Computed values

Within r2SCAN+rVV10, a Cl atom (bonded to 3 Ru of the surface) of reacted HCl (split into Cl (on Ru) and H (on Ru)) on bare Ru(0001) (coverage 0.99 per nm²) (remark: other products may be lower) is found to have a minimum Cl–Ru bond distance to the substrate of 2.46 angstrom, a longest Cl–Ru bond length to the surface of 2.48 angstrom and a height relative to the topmost heavy atom of the surface before adsorption of 1.9 angstrom.